First-principles data

Task: estimate the SCAN+rVV10 result for Br1 H4 I1 Li1 Na1 O2 (Pm, No. 6) (at a pressure of 4 GPa).
Answer: volume per atom 13.3 A^3/atom